compound	symmetry	functional	energy separation to the next band at the valence band maximum [eV]
AgPtPS₂	#14	a calculation of effective masses (r²SCAN on HSE06's structure, without spin-orbit coupling)	0.00
CaBi2Se4	R-3m	r²SCAN	1.08
chalcopyrite BeSnAs₂	-	r²SCAN	0.00
Ag₂SiS₃	#14	a calculation of effective masses (r²SCAN on HSE06's structure, without spin-orbit coupling)	0.00